{"compound": "pristine Ta(110)", "system": "surface Ta atom (bonded to 10 Ta, and to Cl of the adsorbate; level with the adsorbate-free surface's top heavy atom; one of 6 alike) beside intact adsorbed HfCl4, at a coverage of 0.81/nm²", "method": "r2SCAN+rVV10", "remark": "partly dissociated, with a bond stretched by over 18%", "shortest bond length Ta-Ta [Å]": 2.79, "longest bond length Ta-Ta [Å]": 3.37, "bond length Ta-Cl (to the adsorbate) [Å]": 2.69}